Calculated properties

orthorhombic Ru2P (No. 62) | r²SCAN | magnetic moment: 0.00 μB per atom
Mg6CdIn (P-6m2) | r²SCAN | magnetic moment: 0.00 μB per atom
orthorhombic LiAlS2 (No. 33) | r2SCAN+rVV10 | magnetic moment: 0.00 μB per atom
orthorhombic Na2Zn2Si2O7 (No. 40) | r²SCAN | magnetic moment: 0.00 μB per atom
rhombohedral WTe3O12 (No. 167) | HSE06 | magnetic moment: 0.00 μB per atom
ZrSnO4 (Cmmm) | r2SCAN+rVV10 | magnetic moment: 0.00 μB per atom
orthorhombic Ba3CaO4 (No. 38) | r²SCAN | magnetic moment: 0.00 μB per atom
monoclinic Ca3CePt4 (No. 6) | r²SCAN | magnetic moment: 0.00 μB per atom